Simulation summary

Formula & Symmetry & Functional & Result & experiment \\
\hline
SnGe$_{3}$O$_{8}$ & Pmmm, No. 47 & GGA-PBEsol & theoretical density 6.334 g/cm^3; average distance from each atom to its closest neighbor 1.908 Å; unit-cell edge length a 2.974 Å; lattice parameter b 6.377 Å; cell length c 6.423 Å; avg. distance from Ge to its 6 NNs 1.922 Å & - \\
Mg$_{4}$SnSiO$_{8}$ & F-43m, No. 216 & GGA-PBEsol & theoretical density 4.236 g/cm^3; average distance from each atom to its closest neighbor 1.873 Å; unit-cell edge length a 8.356 Å; avg. distance from Si to its 4 NNs 1.698 Å; avg. distance from Sn to its 4 NNs 1.942 Å & - \\
alpha-quartz germanium dioxide & P3$_{1}$21, No. 152 & GGA-PBE & theoretical density 4.023 g/cm^3; average distance from each atom to its closest neighbor 1.767 Å; unit-cell edge length a 5.093 Å; cell length c 5.768 Å; avg. distance from Ge to its 4 NNs 1.770 Å & density = 4.25 g/cm³ (hexagonal, 298 K), a = 4.98 Å (quartz) \\
H4MgCdO4 & C2/m & PBE+D3(BJ) & theoretical density 3.795 g/cm^3; average distance from each atom to its closest neighbor 1.218 Å; unit-cell edge length a 10.85 Å; lattice parameter b 3.324 Å; cell length c 5.874 Å; lattice angle β of the conventional cell 122.3 deg & - \\